Calculated properties

- Ti₂TaCo₈Al (#25), vanadium substituting for titanium (next to 2 Al, 12 Co and 2 Ti), 1 out of 4: DFT-PBEsol ΔE_sub 0.98 eV
- D022 VAl3 (I4/mmm), Co substituting for V, 1 in 9: LAK (remark: doubtful: it includes the strain energy of another functional's geometry) ΔE_sub 1.42 eV
- alpha-tantalum hemicarbide (#164), gold substituting for tantalum, 1 out of 18: DFT-PBEsol ΔE_sub 3.27 eV
- HfW₄O₁₂ (#139), niobium substituting for tungsten, 1 out of 16: PET-OMAD-S (machine-learned potential) ΔE_sub -2.13 eV
- Ca₂PtGe₃ (#191), silicon substituting for germanium, 1 out of 12: PET-OMat-S (machine-learned potential) ΔE_sub -0.11 eV
- URuSb (#189), iridium substituting for ruthenium (next to 3 Sb and 6 U), 1 out of 9: DFT-r2SCAN (remark: doubtful: it includes the strain energy of another functional's geometry) ΔE_sub -0.54 eV
- Pt₃In (#12), lead substituting for indium, 1 out of 8: DFT-HSE06 ΔE_sub 1.30 eV
- PdF₃ (palladium trifluoride) (#150), copper substituting for palladium (site 1 of 2), 1 out of 9: PET-OMat-S (machine-learned potential) ΔE_sub -0.92 eV
- A15 Mo₃Al, silicon substituting for aluminum, 1 out of 8: DFT-r2SCAN ΔE_sub -0.31 eV
- MoPt2-type WPt₂, silicon substituting for tungsten, 1 out of 9: PET-MAD-S 1.6 (machine-learned potential) ΔE_sub 0.41 eV
- HfTiAg2 (P4mm), Nb substituting for Hf, 1 in 8: PET-MAD-S 1.6 (machine-learned potential) ΔE_sub 0.46 eV
- ScNbAs (#129), zirconium substituting for scandium, 1 out of 8: DFT-HSE06 ΔE_sub -0.06 eV
- Mg₄Au₃Ga (#123), tin substituting for gallium, 1 out of 4: DFT-r2SCAN (remark: doubtful) ΔE_sub 0.26 eV
- famatinite (Cu₃SbS₄), indium substituting for antimony, 1 out of 4: DFT (LDA) (remark: doubtful: it includes the strain energy of another functional's geometry) ΔE_sub -1.35 eV
- wurtz-stannite Ag₂CdSiS₄, bismuth substituting for sulfur (site 1 of 3), 1 out of 16: vdW-DF2 (remark: doubtful: it includes the strain energy of another functional's geometry) ΔE_sub 2.58 eV
- Hf₂TiMoN₂ (#38), boron substituting for nitrogen (next to 4 Hf, 1 Mo and 1 Ti), 1 out of 8: SevenNet-0 (machine-learned potential) ΔE_sub 2.30 eV